According to scalar-relativistic MP2, the Kr + Tl system (two neutral atoms in free space) (lowest electronic state found, classical scattering by the repulsive part of the potential, by centre-of-mass energy) (remark: not checked against measurements) has a momentum-transfer cross section at 100 eV of 5.49 Å², a momentum-transfer cross section at 300 eV of 3.46 Å², a momentum-transfer cross section at 1000 eV of 1.97 Å² and a momentum-transfer cross section at 3000 eV of 1.07 Å². At the scalar-relativistic r2SCAN level, the C + Na system (two neutral atoms in free space) (lowest electronic state found, classical scattering by the repulsive part of the potential, by centre-of-mass energy) (remark: not checked against measurements) shows a momentum-transfer cross section at 100 eV of 1.52 Å², a momentum-transfer cross section at 300 eV of 0.773 Å², a momentum-transfer cross section at 1000 eV of 0.314 Å² and a momentum-transfer cross section at 3000 eV of 0.106 Å². At the scalar-relativistic ωB97M-V level, the Se + Sn system (two neutral atoms in free space) (lowest electronic state found, classical scattering by the repulsive part of the potential, by centre-of-mass energy) (remark: not checked against measurements) shows a momentum-transfer cross section at 100 eV of 4.77 Å², a momentum-transfer cross section at 300 eV of 3.05 Å², a momentum-transfer cross section at 1000 eV of 1.72 Å² and a momentum-transfer cross section at 3000 eV of 0.893 Å². At the scalar-relativistic PBE0 level, the H + Zn system (two neutral atoms in free space) (lowest electronic state found, classical scattering by the repulsive part of the potential, by centre-of-mass energy) (remark: not checked against measurements) shows a momentum-transfer cross section at 100 eV of 0.763 Å², a momentum-transfer cross section at 300 eV of 0.349 Å², a momentum-transfer cross section at 1000 eV of 0.127 Å² and a momentum-transfer cross section at 3000 eV of 0.0391 Å². At the scalar-relativistic MP2 level, the H + Cl system (two neutral atoms in free space) (lowest electronic state found, classical scattering by the repulsive part of the potential, by centre-of-mass energy) (remark: not checked against measurements) shows a momentum-transfer cross section at 100 eV of 0.730 Å², a momentum-transfer cross section at 300 eV of 0.298 Å², a momentum-transfer cross section at 1000 eV of 0.0833 Å² and a momentum-transfer cross section at 3000 eV of 0.0216 Å². According to scalar-relativistic MP2, the Ne + Tl system (two neutral atoms in free space) (lowest electronic state found, classical scattering by the repulsive part of the potential, by centre-of-mass energy) (remark: not checked against measurements) has a momentum-transfer cross section at 100 eV of 3.77 Å², a momentum-transfer cross section at 300 eV of 2.25 Å², a momentum-transfer cross section at 1000 eV of 1.15 Å² and a momentum-transfer cross section at 3000 eV of 0.566 Å². At the scalar-relativistic ωB97M-V level, the Be + Fe system (two neutral atoms in free space) (lowest electronic state found, classical scattering by the repulsive part of the potential, by centre-of-mass energy) (remark: not checked against measurements) shows a momentum-transfer cross section at 100 eV of 1.63 Å², a momentum-transfer cross section at 300 eV of 0.880 Å², a momentum-transfer cross section at 1000 eV of 0.367 Å² and a momentum-transfer cross section at 3000 eV of 0.145 Å². At the scalar-relativistic ωB97M-V level, the Pd + Ag system (two neutral atoms in free space) (lowest electronic state found, classical scattering by the repulsive part of the potential, by centre-of-mass energy) (remark: not checked against measurements) shows a momentum-transfer cross section at 100 eV of 5.13 Å², a momentum-transfer cross section at 300 eV of 3.28 Å², a momentum-transfer cross section at 1000 eV of 1.86 Å² and a momentum-transfer cross section at 3000 eV of 1.03 Å². According to scalar-relativistic PBE0, an isolated pair of neutral Cu and Se atoms (lowest electronic state found, classical scattering by the repulsive part of the potential, by centre-of-mass energy) (remark: not checked against measurements) has a momentum-transfer cross section at 100 eV of 3.60 Å², a momentum-transfer cross section at 300 eV of 2.32 Å², a momentum-transfer cross section at 1000 eV of 1.30 Å² and a momentum-transfer cross section at 3000 eV of 0.661 Å². At the scalar-relativistic Hartree-Fock level, the Ne + Na system (two neutral atoms in free space) (lowest electronic state found, classical scattering by the repulsive part of the potential, by centre-of-mass energy) (remark: not checked against measurements) shows a momentum-transfer cross section at 100 eV of 2.29 Å², a momentum-transfer cross section at 300 eV of 1.06 Å², a momentum-transfer cross section at 1000 eV of 0.438 Å² and a momentum-transfer cross section at 3000 eV of 0.172 Å². At the scalar-relativistic PBE0 level, the Sb + Hf system (two neutral atoms in free space) (lowest electronic state found, classical scattering by the repulsive part of the potential, by centre-of-mass energy) (remark: not checked against measurements) shows a momentum-transfer cross section at 100 eV of 5.63 Å², a momentum-transfer cross section at 300 eV of 3.60 Å², a momentum-transfer cross section at 1000 eV of 2.05 Å² and a momentum-transfer cross section at 3000 eV of 1.15 Å². According to scalar-relativistic r2SCAN, the C + Ag system (two neutral atoms in free space) (lowest electronic state found, classical scattering by the repulsive part of the potential, by centre-of-mass energy) (remark: not checked against measurements) has a momentum-transfer cross section at 100 eV of 2.45 Å², a momentum-transfer cross section at 300 eV of 1.47 Å², a momentum-transfer cross section at 1000 eV of 0.720 Å² and a momentum-transfer cross section at 3000 eV of 0.315 Å². At the scalar-relativistic ωB97M-V level, the B + Si system (two neutral atoms in free space) (lowest electronic state found, classical scattering by the repulsive part of the potential, by centre-of-mass energy) (remark: not checked against measurements) shows a momentum-transfer cross section at 100 eV of 1.72 Å², a momentum-transfer cross section at 300 eV of 0.834 Å², a momentum-transfer cross section at 1000 eV of 0.335 Å² and a momentum-transfer cross section at 3000 eV of 0.114 Å². According to scalar-relativistic ωB97M-V, the Tc + Sb system (two neutral atoms in free space) (lowest electronic state found, classical scattering by the repulsive part of the potential, by centre-of-mass energy) (remark: not checked against measurements) has a momentum-transfer cross section at 100 eV of 5.41 Å², a momentum-transfer cross section at 300 eV of 3.44 Å², a momentum-transfer cross section at 1000 eV of 1.90 Å² and a momentum-transfer cross section at 3000 eV of 1.04 Å². At the scalar-relativistic MP2 level, the N + P system (two neutral atoms in free space) (lowest electronic state found, classical scattering by the repulsive part of the potential, by centre-of-mass energy) (remark: not checked against measurements) shows a momentum-transfer cross section at 100 eV of 2.01 Å², a momentum-transfer cross section at 300 eV of 1.04 Å², a momentum-transfer cross section at 1000 eV of 0.429 Å² and a momentum-transfer cross section at 3000 eV of 0.165 Å². According to scalar-relativistic r2SCAN, the Cl + Pt system (two neutral atoms in free space) (lowest electronic state found, classical scattering by the repulsive part of the potential, by centre-of-mass energy) (remark: not checked against measurements) has a momentum-transfer cross section at 100 eV of 4.05 Å², a momentum-transfer cross section at 300 eV of 2.60 Å², a momentum-transfer cross section at 1000 eV of 1.43 Å² and a momentum-transfer cross section at 3000 eV of 0.737 Å².